Calculated properties

[r²SCAN-L] Pd3Co in Pmmn, collinear uudd ordering: total magnetic moment per atom = 0.00 Bohr magnetons per atom; vs measured: Pd3Co (phase not stated): saturation moment per atom = 0.85 μB (extrapolated to 0 K and infinite field, magnetic induction)
[DFT-LDA] CoNi4 in I4/mmm, on the lattice of RhNi4: total magnetic moment per atom = 0.82 Bohr magnetons per atom
[r²SCAN+D3(BJ)] Pt2SnV2Se10 in Cm: total magnetic moment per atom = 0.16 Bohr magnetons per atom
[rMS-RPBEl] Mn2TiSe6 in P-3m1, at a pressure of 2 GPa: total magnetic moment per atom = 0.67 Bohr magnetons per atom